DFT results

Task: estimate the DFT-r2SCAN result for Lu-substituted wurtzite GaN (33.3% cation-site substitution) ((0001) film, equibiaxial strain +3%, one SQS realization, cell contents Ga32Lu16N48) (remark: the same calculation in r2SCAN+rVV10 missed its lab check).
Answer: high-frequency relative permittivity ε∞ perpendicular to c 5.95 and high-frequency dielectric constant parallel to the c axis 6.05

Q: What does DFT (LDA) give for wurtzite AlN with Ca on 16.7% of the cation sites and Ti on 16.7% of the cation sites ((0001) film at -2% biaxial strain, one quasi-random Al32Ca8Ti8N48 cell) (remark: the same calculation in r2SCAN+rVV10 missed its lab check)?
A: The high-frequency relative permittivity ε∞ perpendicular to c is 5.61 and the high-frequency dielectric constant parallel to the c axis is 5.84.

Task: estimate the DFT-HSE06 result for lanthanum-doped wurtzite Zn0.67Mg0.33O (8.33% of the cation sites) with 4.17% compensating cation vacancies (unstressed, disorder represented by a single Zn26Mg16La4O48 quasirandom cell) (remark: the same calculation in r2SCAN+rVV10 missed its lab check).
Answer: high-frequency relative permittivity ε∞ perpendicular to c 3.37 and high-frequency dielectric constant parallel to the c axis 3.43

Q: What does DFT-HSE06 give for w-GaN:(Be,O) with Be substituting 2.08% of cations and O substituting 2.08% of anions (unstressed, disorder represented by a single Ga47BeN47O quasirandom cell) (remark: the same calculation in r2SCAN+rVV10 missed its lab check)?
A: The high-frequency relative permittivity ε∞ perpendicular to c is 5.03 and the high-frequency dielectric constant parallel to the c axis is 5.16.

Task: estimate the r2SCAN+rVV10 result for La-substituted wurtzite GaN (33.3% cation-site substitution) ((0001) film, equibiaxial strain +3%, one SQS realization, cell contents Ga32La16N48) (remark: this method missed its lab check).
Answer: high-frequency relative permittivity ε∞ perpendicular to c 6.99 and high-frequency dielectric constant parallel to the c axis 6.78

Q: What does DFT-PBEsol give for beryllium- and silicon-codoped wurtzite AlN, with 8.33% and 8.33% of cation sites occupied, respectively (unstressed, disorder represented by a single Al40Be4Si4N48 quasirandom cell) (remark: the same calculation in r2SCAN+rVV10 missed its lab check)?
A: The high-frequency relative permittivity ε∞ perpendicular to c is 4.60 and the high-frequency dielectric constant parallel to the c axis is 4.85.

Task: estimate the DFT-r2SCAN result for wurtzite Al0.67Sc0.33N with B on 8.33% of the cation sites ((0001) film at -3% biaxial strain, one quasi-random Al28Sc16B4N48 cell) (remark: the same calculation in r2SCAN+rVV10 missed its lab check).
Answer: high-frequency relative permittivity ε∞ perpendicular to c 5.09 and high-frequency dielectric constant parallel to the c axis 5.27

Q: What does DFT (LDA) give for wurtzite AlN with Ca on 6.25% of the cation sites and compensating vacancies on 2.08% of the N sites (stress-free, one quasi-random Al45Ca3N47 cell) (remark: the same calculation in r2SCAN+rVV10 missed its lab check)?
A: The high-frequency relative permittivity ε∞ perpendicular to c is 4.71 and the high-frequency dielectric constant parallel to the c axis is 4.95.

Q: What does DFT-r2SCAN give for Y-substituted wurtzite GaN (8.33% cation-site substitution) ((0001) film, equibiaxial strain -1%, one SQS realization, cell contents Ga44Y4N48) (remark: the same calculation in r2SCAN+rVV10 missed its lab check)?
A: The high-frequency relative permittivity ε∞ perpendicular to c is 5.51 and the high-frequency dielectric constant parallel to the c axis is 5.72.

Task: estimate the DFT-r2SCAN result for La-substituted wurtzite Al0.75Sc0.25N (2.08% cation-site substitution) (unstressed, disorder represented by a single Al35Sc12LaN48 quasirandom cell) (remark: the same calculation in r2SCAN+rVV10 missed its lab check).
Answer: high-frequency relative permittivity ε∞ perpendicular to c 4.91 and high-frequency dielectric constant parallel to the c axis 5.08

Task: estimate the DFT (LDA) result for wurtzite GaN with a Sc cation site fraction of 50% and every dopant column along c fully occupied (Ga24Sc24N48 supercell, cell shape and volume relaxed to zero stress) (remark: the same calculation in r2SCAN+rVV10 missed its lab check).
Answer: high-frequency relative permittivity ε∞ perpendicular to c 6.36 and high-frequency dielectric constant parallel to the c axis 6.54

Q: What does r2SCAN+rVV10 give for zinc- and hafnium-codoped wurtzite GaN, with 8.33% and 8.33% of cation sites occupied, respectively ((0001) film, equibiaxial strain -2%, one SQS realization, cell contents Ga40Zn4Hf4N48) (remark: this method missed its lab check)?
A: The high-frequency relative permittivity ε∞ perpendicular to c is 5.55 and the high-frequency dielectric constant parallel to the c axis is 5.90.

Task: estimate the DFT-PBEsol result for B-substituted wurtzite AlN (4.17% cation-site substitution) (unstressed, disorder represented by a single Al46B2N48 quasirandom cell) (remark: the same calculation in r2SCAN+rVV10 missed its lab check).
Answer: high-frequency relative permittivity ε∞ perpendicular to c 4.58 and high-frequency dielectric constant parallel to the c axis 4.81

Q: What does DFT-r2SCAN give for indium- and gadolinium-codoped wurtzite AlN, with 4.17% and 4.17% of cation sites occupied, respectively (unstressed, disorder represented by a single Al44In2Gd2N48 quasirandom cell) (remark: the same calculation in r2SCAN+rVV10 missed its lab check)?
A: The high-frequency relative permittivity ε∞ perpendicular to c is 4.44 and the high-frequency dielectric constant parallel to the c axis is 4.61.

Task: estimate the DFT (LDA) result for germanium-doped wurtzite Al0.67Sc0.33N (18.8% of the cation sites) with 6.25% compensating cation vacancies (unstressed, disorder represented by a single Al20Sc16Ge9N48 quasirandom cell) (remark: the same calculation in r2SCAN+rVV10 missed its lab check).
Answer: high-frequency relative permittivity ε∞ perpendicular to c 5.71 and high-frequency dielectric constant parallel to the c axis 5.93

Q: What does DFT (LDA) give for Lu-substituted wurtzite Ga0.75Sc0.25N (8.33% cation-site substitution) (unstressed, disorder represented by a single Ga32Sc12Lu4N48 quasirandom cell) (remark: the same calculation in r2SCAN+rVV10 missed its lab check)?
A: The high-frequency relative permittivity ε∞ perpendicular to c is 6.19 and the high-frequency dielectric constant parallel to the c axis is 6.37.